Within B1WC, TeSeO4 (space group No. 46) is found to have a calculated band gap Eg of 4.24 eV.
CrV4 (space group No. 87) was studied in r2SCAN, where its lowest optical phonon frequency at Γ (imaginary shown as negative) equals 198.8 cm-1.
Within LDA, Hf4Si3GeS4 (space group No. 121) (keeping the Nb4Si3GeS4 lattice) is found to have a calculated band gap Eg of 0.00 eV.
Within TPSS, Al3ZnHf3Si2 (space group No. 189) (remark: doubtful: it includes the strain energy of another functional's geometry) is found to have an E_form of -0.48 eV/atom.
Within r²SCAN+D3(BJ)-ATM, ScZn2SbO6 (space group R3) is found to have a static dielectric constant of 18.0.
MoGeSi (space group No. 65) was studied in r²SCAN+SOC, where its V/N equals 14.2 Å³/atom.
SrSnSO6 (space group P312) was studied in r²SCAN+rVV10, where its effective mass of electrons equals 0.43 m_e.
Cd6S2Se3Te (space group No. 156) was studied in PBEsol, where its C44 equals 12.65 GPa, its νH equals 0.370, its vL (polycrystal) equals 3.609 km/s, its aggregate shear-wave velocity VS equals 1.638 km/s and its ΘD (elastic) equals 181.3 K.
CoPdO2 delafossite (-0.75% [1-100] uniaxial strain) was studied in r2SCAN, where its density of electronic states g(E) within roughly 0.2 eV on either side of the Fermi level equals 0.122 states/eV per atom, its E(ε) − E(0) equals 0.452 meV atom⁻¹ and its applied uniaxial stress (σ > 0 for tension) equals -1.982 GPa.
IrLaSr (space group No. 63) was studied in HSE06 (remark: without LO-TO splitting), where its ω_max(Γ) equals 124 cm-1.
BeMgGe2P4 (space group No. 82) was studied in HSE06 (remark: doubtful: it includes the strain energy of another functional's geometry), where its E_form equals -0.32 eV/atom.
Within r2SCAN, MgNb2O6 (space group P21/c) is found to have a lowest optical phonon frequency at Γ (imaginary shown as negative) of 76.63 cm-1, a one-third of the trace of the high-frequency dielectric tensor of 4.698 and a direction-averaged n(0) of 2.167.